Q: What does GGA-PBEsol give for trigonal ordered Mg0.5Zn0.5Se [P3m1] (-1% (0001) biaxial strain)?
A: The hole effective mass (harmonic mean over directions) is 0.336 mₑ, the VRH shear modulus G is 18.89 GPa, the Hill-averaged Young's modulus is 51.14 GPa, the C11 is 85.65 GPa and the C12 is 46.66 GPa.